DFT results

According to DFT (PBEsol), As1 Fe3 Ni1 P1 [No. 31] has an average nearest-neighbor distance around As (CN = 9) of 2.397 angstrom.